Calculated properties

Task: estimate the HSE06 result for Bi2Ge3Rb4Sb2Sn (space group Cm).
Answer: energy of mixing from Rb2Sn2SbBi and Rb2Ge2SbBi in the P3m1 structure 9.894 meV/atom